* W3Mo6Se4S38 (C2), (001) face, against: water: r2SCAN+rVV10 E_vac − E_VBM (semilocal DFT) 5.84 eV, CBM depth below vacuum (semi-local functional) 3.98 eV
* W2Tc2O13 (P-1): r2SCAN+rVV10 modulus of elasticity in shear 36 GPa, Young's modulus E 84 GPa